Simulation summary

When a neutral S vacancy (site 3 of 4) in Mo3ReS8 (Pmm2) (24-atom cell) is calculated with PBE+D3(BJ), the mean outward displacement of first-shell atoms from the defect site is -0.019 Å and the maximum host-atom displacement is 0.042 Å.

We ran PET-OMat-S (machine-learned potential) on the neutral point defect V_Si in chalcopyrite MgSiN₂ (#122) (supercell size: 32 atoms, reference: pure elements) and found that its ΔEf is 11.0 eV.

When the point defect Bi_S (site 1 of 3) in SnTi₂S₆ (#164) (16.7% Bi substitution) is calculated with MS2 (remark: doubtful), the M_tot per cell is 0.144 μ_B and the maximum local spin moment is 0.103 μ_B.

When a (100) slab of Bi₂O₂Se (#139) (t_film = 3.9 Å) is calculated with HSE06, the ionization potential (IP) is 5.5 eV. When Bi2O2Se (I4/mmm) is measured, the ionisation energy is 5.1 eV (n-type, valence band level).

We ran SevenNet-0 (machine-learned potential) on ordered RbCd₀.₅Hg₀.₅F₃ (#225) and found that its ΔHf is -2.2 eV atom⁻¹.

We ran r²SCAN on a (11-20) slab of InAuNiSn (#156) (t_film = 8.3 Å) (remark: doubtful: it includes the strain energy of another functional's geometry) and found that its surface energy is 1.0 J/m².

When a (11-20) slab of MnHgSSe (#156) (t_film = 8.3 Å) is calculated with PBEsol, the ionization potential (IP) is 4.9 eV.

We ran HSE06@PBE on Ge2N2O (Cmc21) and found that its calculated band gap is 4.0 eV.

We ran HSE06@PBE on a (10-10) slab of wurtzite AlN (#186) (t_film = 10.8 Å) and found that its EA is 2.7 eV. In experiments on AlN (wurtzite, P63mc), the electron affinity is 1.9 eV (298 K).

When SnPbGe₂Se₄ (#6) is calculated with rVV10 (remark: doubtful: the cell and its end members may not have kept one structure), the mixing energy relative to SnGeSe₂ and PbGeSe₂ in the Pmn21 structure is 8.524 meV per atom.

We ran PBE on a film with its surfaces parallel to the (10-10) planes of HfSi (approximately 13 Å thick, with C on the outermost Si sites) and found that its electron work function is 4.0 eV.

When a free-standing 2D crystal of ordered Mo₀.₅W₀.₅Te₂ (#12) (4-layer stack) is calculated with r2SCAN+rVV10, the cleavage energy is 0.4 J/m².

When the neutral point defect V_As (next to 4 Al) in ordered In₀.₂₅Al₀.₇₅As (#38) (32-atom simulation cell) is calculated with PBE, the mean outward displacement of first-shell atoms from the defect site is -0.123 Å and the maximum host-atom displacement is 0.155 Å.

When zincite (ZnO) is calculated with PBE+D3, the ΔHf is -1.5 eV atom⁻¹. In the lab, it shows a formation enthalpy of -348.28 kJ/mol, or -1.8048 eV/atom (zincite, 298 K).

We ran PBEsol on a (010) slab of ordered GeS₀.₂₅Se₀.₂₅Te₀.₅ (#8) (t_film = 8.0 Å) and found that its calculated band gap is 0.6 eV.

When ordered In₀.₂₅Ga₀.₂₅Al₀.₅P (#6) is calculated with PBE0, the calculated band gap is 3.0 eV.

We ran AM05 on a neutral In vacancy (next to 1 N) in In6NP5 (P2) (24-atom cell) (remark: doubtful: the moment doesn't fit the electron count, so bands are partly filled on this k-mesh) and found that its M_tot per cell is 0.747 μ_B and its maximum local spin moment is 0.481 μ_B.

When the neutral point defect V_W (next to 2 Se, 4 Te and 2 W) in ordered W₀.₅Mo₀.₅Se₀.₂₅Te₁.₇₅ (#6) (supercell size: 24 atoms, reference: pure elements) is calculated with PET-OMAD-S (machine-learned potential) (remark: doubtful: it includes the strain energy of another functional's geometry), the ΔEf is 1.8 eV.

When the (001) surface of Ta2TiC3 (Immm) (18.7 Å film) is calculated with r²SCAN, the avg. NN distance rNN is 2.172 Å, the slab thickness between the outermost nuclei is 17.18 Å and the separation of the closest pair of atoms is 2.081 Å.

When Si3Ge2C3 (Fmm2) is calculated with PBEsol, the ΔHf is 0.3 eV atom⁻¹.

When a free-standing 2D crystal of beta-H₂NiO₂ (3-layer stack) is calculated with LDA+U, the ionization potential (IP) is 3.4 eV.

We ran PBEsol on the point defect Ni_Co (6-fold site) in Co₉S₈ (#139) (1 out of 18) and found that its substitution energy is 0.5 eV.

We ran PBE+D3(BJ) on the neutral point defect Bi_Sb in a sheet of BiSbTe₃ (20-atom simulation cell) and found that its EA is 4.4 eV.

When ScAl₃O₆ (#8) is calculated with SCAN, the orientationally averaged effective hole mass (harmonic average) is 2.229 m₀.

When HgBa₂CoO₄ (#123) is calculated with PBEsol, the cell volume per atom is 18 A^3/atom.

We ran LDA on PdCo₅NiAgIn₄ (#25) (remark: doubtful: it includes the strain energy of another functional's geometry) and found that its ΔHf is 0.3 eV atom⁻¹.

We ran PBE+D3(BJ) on a neutral Mo interstitial in TaMo2ReS8 (Pmm2) (24-atom cell) and found that its maximum host-atom displacement is 0.975 Å.

We ran PBEsol on BaSrF₂ClI (#6) and found that its calculated band gap is 4.3 eV.

When the neutral point defect V_Cu in ThCu₂H₂ (#191) (30-atom simulation cell) is calculated with PBEsol, the near-Fermi-level density of states (DOS, window half-width ≈ 0.4 eV) is 0.452 states/eV per atom.

We ran PW91 on a film with its surfaces parallel to the (110) planes of ordered Ta₀.₅Nb₀.₅C (~11 Å thick ({100} of the parent cubic lattice), outermost Nb replaced by Hf) and found that its electron work function is 3.2 eV.

When a vanadium-for-germanium substitution in GeSi₂N₄ (#122) (1 out of 4) is calculated with PBE, the a-axis length is 6.595 Å, the cell length c is 6.700 Å, the mean dopant–neighbour distance over the 4 closest atoms is 1.886 Å and the relative change in volume per atom is 0.673 %.

We ran SevenNet-0 (machine-learned potential) on a (001) slab of LiAlO₂ (#92) (t_film = 4.7 Å) and found that its surface energy is 1.5 J/m².